DFT results

| crystal | symmetry | method | result |
|---|---|---|---|
| NbNi2Al3 | P4/mmm, no. 123 | r²SCAN | bulk modulus 169 GPa |
| Ta2MnFeIr2Al2 | P-4m2 | r²SCAN | formation energy -0.61 eV per atom |